DFT results

[r²SCAN50] BP (boron phosphide) (P6_3/mmc): theoretical band-gap energy = 2.95 eV [lab value: BP (phase not stated): band gap 2.1 eV (indirect, approximate)]
[PBEsol] TaHfMo4 (P-3m1): elastic tensor component C33 = 276.1 GPa, elastic tensor component C44 = 90.98 GPa, ħω_p (directional average) = 6.704 eV, intraband plasma frequency ω_p (E ∥ ab) = 6.673 eV, c-axis Drude plasma frequency = 6.766 eV, ρ_0λ averaged over transport directions = 7.568 10⁻¹⁶ Ω m²
[optB88-vdW] InPt2Sc (P4/mmm) (remark: doubtful): average Fermi velocity = 5.037 10⁵ m/s
[PBEsol] Mo2PtNi (Pmm2): lowest zone-center optical phonon frequency (negative if imaginary) = 113.4 1/cm